Compound  Case  Method  Remark  Overall barrier (largest rise from any state to a later one, desorption included) [eV]
α-cristobalite SiO2(101) at 4.9 NH2/nm²  etch step (*O)3Si(NH2) + HF(g) + H2O(g) → (*O)2SiF(NH2) + *OH + H2O(g) (HF breaking the Si-O back bond, with H2O as the proton's relay), 1.63 nm² cell  r2SCAN+rVV10  this method missed its lab check on barriers; a better way to the gas may need less; a lower path may exist; the surface is metastable, as it has a lower form  1.77